Computed values

transition state in the aqueous oxidation of the Ge-Sn bond of GeH2(OH)-SnH3 (a cluster model of GeSn) by H2O2, 3 further explicit waters, etchant at 1 mol/L, one-step oxidation; at this point: Ge-O forms, Sn-O forms, Ge-Sn breaks, O-O breaks and 2 H transfers / B3LYP-D4/C-PCM / Ge–Sn distance to the leaving group 2.801 angstrom / magnitude of the unstable-mode frequency 558 cm^-1 / length of the forming Ge–O bond 2.279 angstrom / bond angle between the attacking and departing groups 60 °
third activated complex of the reaction in which HF splits the germanium–tin bond of Ge(OH)<sub>3</sub>-SnH<sub>3</sub> (a cluster mimicking GeSn) in aqueous solution, 3 further explicit waters, etchant at 1 mol/L, associative path; at this point: H transfer / B3LYP-D4/C-PCM / Ge–Sn distance to the leaving group 4.392 angstrom / magnitude of the unstable-mode frequency 1308 cm^-1
the first transition state in the aqueous cleavage of the Ge-Sn bond of GeH3-SnH3 (a cluster model of GeSn) by OH⁻, 3 further explicit waters, etchant at 1 mol/L, direct path with no adduct; at this point: Ge-O forms and Ge-Sn breaks / B3LYP-D4/C-PCM / Ge–Sn distance to the leaving group 2.807 angstrom / magnitude of the unstable-mode frequency 101 cm^-1 / length of the forming Ge–O bond 2.187 angstrom / bond angle between the attacking and departing groups 178 °
intermediate in the aqueous oxidation of the Ge-Sn bond of Ge(OH)3-SnH3 (a cluster model of GeSn) by peracetic acid, 3 further explicit waters, etchant at 1 mol/L, multistep oxidation; at this point: with the bond broken and nothing in its place / B3LYP-D4/C-PCM / Ge–Sn distance to the leaving group 5.589 angstrom
intermediate in the aqueous oxidation of the Ge-Sn bond of Ge(OH)3-SnH3 (a cluster model of GeSn) by HO2⁻, 3 further explicit waters, etchant at 1 mol/L, multistep oxidation; at this point: adduct / B3LYP-D4/C-PCM / Ge–Sn distance to the leaving group 2.641 angstrom
the first intermediate in the aqueous cleavage of the Ge-Sn bond of GeF3-SnH3 (a cluster model of GeSn) by HF2⁻, 3 further explicit waters, etchant at 1 mol/L, associative path; at this point: adduct / B3LYP-D4/C-PCM / Ge–Sn distance to the leaving group 2.634 angstrom
third intermediate in the aqueous oxidation of the Ge-Sn bond of GeF3-SnH3 (a cluster model of GeSn) by H2O2, 3 further explicit waters, etchant at 1 mol/L, multistep oxidation; at this point: with the bond broken and nothing in its place / B3LYP-D4/C-PCM / Ge–Sn distance to the leaving group 5.698 angstrom
the second transition state in the aqueous cleavage of the Ge-Sn bond of GeF3-SnH3 (a cluster model of GeSn) by HF, 3 further explicit waters, etchant at 1 mol/L, associative path; at this point: Ge-F forms and H transfer / B3LYP-D4/C-PCM / Ge–Sn distance to the leaving group 2.630 angstrom / magnitude of the unstable-mode frequency 154 cm^-1 / length of the forming Ge–F bond 2.162 angstrom / bond angle between the attacking and departing groups 176 °
the second transition state in the aqueous cleavage of the Ge-Sn bond of GeF3-SnH3 (a cluster model of GeSn) by HF2⁻, 3 further explicit waters, etchant at 1 mol/L, associative path; at this point: Ge-F forms and H transfer / B3LYP-D4/C-PCM / Ge–Sn distance to the leaving group 2.618 angstrom / magnitude of the unstable-mode frequency 142 cm^-1 / length of the forming Ge–F bond 2.420 angstrom / bond angle between the attacking and departing groups 77 °
third transition state in the aqueous oxidation of the Ge-Sn bond of GeF3-SnH3 (a cluster model of GeSn) by H2O2, 3 further explicit waters, etchant at 1 mol/L, multistep oxidation; at this point: Sn-O forms, Ge-Sn breaks and Ge-O breaks / B3LYP-D4/C-PCM / Ge–Sn distance to the leaving group 3.033 angstrom / magnitude of the unstable-mode frequency 143 cm^-1
first transition state in the aqueous oxidation of the Ge-Sn bond of Ge(OH)3-SnH3 (a cluster model of GeSn) by peracetic acid, 3 further explicit waters, etchant at 1 mol/L, multistep oxidation; at this point: Sn-O forms and Ge-Sn breaks / B3LYP-D4/C-PCM / Ge–Sn distance to the leaving group 2.903 angstrom / magnitude of the unstable-mode frequency 111 cm^-1
the first transition state in the aqueous oxidation of the Ge-Sn bond of GeF3-SnH3 (a cluster model of GeSn) by H2O2, 3 further explicit waters, etchant at 1 mol/L, multistep oxidation; at this point: Sn-O forms / B3LYP-D4/C-PCM (remark: the vibrations don't confirm a saddle) / Ge–Sn distance to the leaving group 2.679 angstrom / magnitude of the unstable-mode frequency 26 cm^-1